DFT results

r²SCAN gives the (111) surface of antiferroelectric NaCN [Pmmn] (ending in N over Na, from the bulk band edges) an ionization potential of 7.1 eV.
r2SCAN+rVV10 gives C6H4Cl3CsN2O3 (001) [P21/m, No. 11] (Cl (out of HCl) termination above Cl, C, C, H (out of HCl) and N, from the bulk band edges) an ionization potential of 6.1 eV.
r2SCAN+rVV10 gives C8H8BF2LiN2O4 (100) [P21/m, No. 11] (F (out of C2F) termination above B, O2F, 2 C, 2 H, 2 O, 2 H, 2 H, 2 C, Li, 2 C (out of C2F) and C2H2, from the bulk band edges) an ionization potential of 8.4 eV.
r²SCAN gives the (100) surface plane of copper arsenide (CuAs2) [P21/c, No. 14] (Cu termination above As, from the bulk band edges) an ionization potential of 4.3 eV.
r2SCAN+rVV10 predicts that Ag2Al2Te3Se (110) [C2, No. 5] (Ag termination above Te, from the bulk band edges) has an ionization potential of 5.3 eV.
HSE gives hexagonal Ga2S3 (10-10) (Ga termination above Ga3S6, from the bulk band edges) an ionization potential of 6.5 eV.
r2SCAN+rVV10 predicts that InGeS3 (100) [C2/m, No. 12] (S termination above S and InGe, from the bulk band edges) has an ionization potential of 5.8 eV.
r²SCAN gives tetragonal WO3 (102) [P4/ncc, No. 130] (O termination above O and W, from the bulk band edges) an ionization potential of 9.2 eV.
HSE predicts that the (210) surface plane of strontium copper sulfide (SrCu2S2) [Pnma, No. 62] (Cu termination above Cu and Sr, from the bulk band edges) has an ionization potential of 4.5 eV.
r²SCAN predicts that Na6(PO4)2·H2O (101) [C2/c, No. 15] (NaO termination above Na, from the bulk band edges) has an ionization potential of 5.9 eV.
r²SCAN predicts that the (10-1) surface plane of gadolinium tantalum oxide (GdTa3O9) [P21/m, No. 11] (2 O termination above Gd and O, from the bulk band edges) has an ionization potential of 6.3 eV.
As measured, CsCl (Pm-3m) has an ionisation energy of 7.71 eV (photoelectric threshold). r2SCAN+rVV10 gives the (321) surface of alpha-CsCl [Pm-3m] (ending in CsCl over CsCl, from the bulk band edges) an ionization potential of 6.1 eV.
HSE predicts that the (013) surface of Ag2MgFeF7 [Imma] (ending in 2 F over 2 F and AgMg2Fe, from the bulk band edges) has an ionization potential of 7.8 eV.
r²SCAN predicts that calcite CaCO3 (10-11) [R-3c, No. 167] (half a plane of CaO2 termination above CO, from the bulk band edges) has an ionization potential of 6.3 eV.
r2SCAN+rVV10 predicts that the (10-11) surface of Na4CdP2 [R-3m] (ending in Na over Na and P, from the bulk band edges) has an ionization potential of 2.9 eV.
r²SCAN gives the (100) surface plane of tin ruthenium telluride (SnRuTe) [P21/c, No. 14] (Sn termination above Ru, from the bulk band edges) an ionization potential of 4.4 eV.
r²SCAN gives the (100) surface of SrMgO2 [Pnma] (ending in Mg (out of SrMg) over half a plane of O, Sr (out of SrMg), O, O, SrMg, 2 O, SrMg and O, from the bulk band edges) an ionization potential of 3.9 eV.
r²SCAN gives the (100) surface of NaBa2ReO6 [Fm-3m] (ending in O over 2 Ba, from the bulk band edges) an ionization potential of 5.0 eV.
r²SCAN gives the (101) surface of SrCa4O5 [C2/m] (ending in SrCa4O5 over SrCa4O5, from the bulk band edges) an ionization potential of 4.2 eV.
r2SCAN+rVV10 gives the (010) surface of Bi3InSn2Se8 [C2/m] (ending in Bi3InSn2Se8 over Bi3InSn2Se8, from the bulk band edges) an ionization potential of 5.2 eV.
r²SCAN predicts that the (0001) surface plane of strontium niobium oxide (Sr5Nb4O15) [P-3c1, No. 165] (Sr termination above 3 O, from the bulk band edges) has an ionization potential of 5.6 eV.
r²SCAN predicts that β-Ge3N4 (10-10) [P63/m, No. 176] (Ge termination above N, from the bulk band edges) has an ionization potential of 6.0 eV.
HSE predicts that CdIn4As4Se (11-20) [R3m, No. 160] (CdIn4As4Se termination above CdIn4As4Se, from the bulk band edges) has an ionization potential of 5.2 eV.
HSE gives the (01-1) surface of Ba3SrMo4O16 [P1] (ending in 2 Ba over 2 O, from the bulk band edges) an ionization potential of 6.5 eV.
r²SCAN predicts that Gd2NCl3 (010) [Pbcn, No. 60] (0.5 Cl (out of NCl) termination above Gd, Cl, NCl0.5 (out of NCl) and Cl, from the bulk band edges) has an ionization potential of 6.3 eV.
r2SCAN+rVV10 predicts that CdZnTeSe (01-18) [R3m, No. 160] (CdSe termination above ZnTe, from the bulk band edges) has an ionization potential of 5.7 eV.
HSE gives CsErSiS4 (010) [P212121, No. 19] (half a plane of S termination above S, from the bulk band edges) (remark: 4f levels left out) an ionization potential of 6.6 eV.
r2SCAN+U predicts that the (001) surface of Mg2NiTa2O8 [C2/c] (ending in half a plane of O over O, half a plane of O and O, from the bulk band edges) has an ionization potential of 7.2 eV.
HSE predicts that the (10-1) surface plane of barium strontium tin selenide (Ba2SrSnSe4) [P2/m, No. 10] (Se termination above BaSr, from the bulk band edges) has an ionization potential of 4.0 eV.
r²SCAN predicts that the (111) surface of Ba2InNbO6 [Fm-3m] (ending in half a plane of In over BaO3, from the bulk band edges) has an ionization potential of 4.5 eV.
HSE gives the (001) surface of Ca4Ta2O9 [P21/c] (ending in half a plane of Ca over O, from the bulk band edges) an ionization potential of 5.0 eV.
r2SCAN+rVV10 gives Cu2InGaTe2Se2 (11-1) [C2, No. 5] (Se termination above In, from the bulk band edges) an ionization potential of 5.1 eV.